Calculated properties

Crystal	Symmetry	Case	Theory	Result
Ti2TaRh3	P4/mmm	(110) surface, 8.2 Å film	GGA-PBEsol	density of states within about 0.2 eV of the Fermi level 1.012 states/eV per atom
CoPSe(0 0 1) slab	P2_13, no. 198	5.5 Å thick	r2SCAN+rVV10	work function 4.9 eV